Simulation summary

HSE06 on r2SCAN geometries gives a Zn atom (bonded to 5 O at 1.90 to 2.40 Å) in a-GaZnO (Ga:Zn = 1:1) (quenched sample no. 5, free of defects) (remark: such values missed their lab check; a learned potential made the glass) a quadrupole coupling C_Q of ⁶⁷Zn of 28.2 MHz.
HSE06 on r2SCAN geometries gives a Zn atom (bonded to 5 O at 1.96 to 2.37 Å) in a-GaZnO (Ga:Zn = 1:5) (quenched sample no. 3, free of defects) (remark: such values missed their lab check; a learned potential made the glass) a quadrupole coupling C_Q of ⁶⁷Zn of -10.9 MHz.
HSE06 on r2SCAN geometries predicts that a Zn atom (bonded to 4 O; 2.53 Å from the defect) at interstitial H (charge +1; as a hydroxyl; nearest metals In at 2.4 Å, Zn at 2.4 Å, Zn at 2.5 Å, Zn at 2.6 Å and Zn at 2.7 Å) in amorphous In-Ga-Zn oxide (In:Ga:Zn = 2:1:3) (remark: such values missed their lab check; a learned potential made the glass) has a quadrupole coupling C_Q of ⁶⁷Zn of -11.1 MHz.
LAK on r2SCAN geometries predicts that a Zn atom (bonded to 4 O; 3.13 Å from the defect) at an O vacancy holding two H (charge +2; as one H on metal and a hydroxyl; the missing O was bonded to 1 Ga and 3 Zn; nearest metals Zn at 1.7 Å, Zn at 2.0 Å, Zn at 2.9 Å, Ga at 3.0 Å and Zn at 3.1 Å) in a-GaZnO (Ga:Zn = 1:2) (remark: such values missed their lab check; a learned potential made the glass; includes a lasting rearrangement of the glass) has a quadrupole coupling C_Q of ⁶⁷Zn of -36.2 MHz.